Calculated properties

compound, symmetry, method, minimum optical phonon frequency ω_min at the Γ point (imaginary modes negative) [cm-1]
CaWO4, I41/a, r2SCAN, 84.74